Simulation summary

crystal & system & theory & remark & shortest S-W distance from the solute [Å] & shortest S-Ti distance from the solute [Å] & shortest S-N distance from the solute [Å] & Bader charge of the S solute [e] & Voronoi volume of the S solute [Å³] \\
\hline
S-segregated W(001)/TiN(001) coincidence interface & most stable site, one solute atom per 0.80 nm², matched at 8:9 surface cells, rotated by 45°, TiN strained by -0.2% and -0.2% & DFT (r2SCAN) & an idealized interface, with no sites tried inside the TiN & 2.47 & 2.62 & 2.96 & -1.14 & 16.0 \\